Calculations on migration of the He interstitial in face-centered cubic Rh (path: the lowest for long-range travel) with DFT (PBEsol) yield a migration barrier of 0.21 eV.

Calculations on migration of the Ru interstitial in cubic BN (path: the lowest for long-range travel, charge +1) with DFT (PBEsol) (remark: not checked against measurements) yield a migration barrier of 2.14 eV.

Calculations on migration of the B interstitial in ordered Hf₀.₅Zr₀.₅O₂ (space group Pc) (an ordered alloy, path: the lowest for long-range travel along one line, charge -1) with DFT (PBEsol) (remark: not checked against measurements) yield a migration barrier of 1.59 eV.

Calculations on Si diffusion by exchange with a vacancy in Re (space group P6₃/mmc) (occupying the Re lattice site, associated with a missing Re atom) with RPBE on r²SCAN geometries (remark: not checked against measurements) yield a migration barrier (in all three dimensions) of 1.46 eV, a top of the highest hop in which the guest moves (above the lowest guest-vacancy pair) of 0.88 eV and a solute-vacancy binding energy (positive if they attract) of 0.30 eV.

With PBEsol on r²SCAN geometries, we obtain for Al diffusion by exchange with a vacancy in Ta₄N₃ (space group I4/mmm) (ordered compound, not a random alloy, X_Ta–V_Ta pair (X = migrating atom)) (remark: not checked against measurements; activation energies built on it missed their lab check) a migration barrier (within the (001) plane) of 3.79 eV, a upper bound on the migration barrier (in all three dimensions) of 4.83 eV and a top of the highest hop in which the guest moves (above the lowest guest-vacancy pair) of 1.79 eV.

With RPBE, we obtain for aluminum-on-calcium-site plus calcium monovacancy pair in CaAl₂ (space group Fd3̄m) (remark: the same calculation in r2SCAN missed its lab check on diffusion in compounds) a migration barrier of 0.95 eV and an activation energy of diffusion, formation plus migration (stoichiometric crystal at 300 °C) of 3.48 eV.

Calculations on migration of the Be interstitial in monoclinic Ga₂O₃ (path: the lowest for long-range travel along one line, charge +2) with r2SCAN meta-GGA (remark: not checked against measurements) yield a migration barrier of 0.87 eV, a migration volume (positive if pressure raises the barrier) of 1.8 Å³, a slope of the migration barrier with tensile biaxial strain in the (001) plane of -68 meV/% and a slope of the migration barrier with tensile strain under uniaxial stress along [100] of -1 meV/%.

Calculations on diffusion of the pair of substitutional Cu and a vacancy on N sites along the Σ3 (112)[1-10] symmetric tilt grain boundary in rock-salt TiN with DFT (PBEsol) (remark: not checked against measurements; a path might leave an antisite behind) yield a migration barrier (along [11-1]) of 5.08 eV, a migration barrier in the easiest direction minus the bulk's of -0.25 eV and a migration barrier in the easiest direction minus the bulk's, plus the segregation energy of -4.22 eV.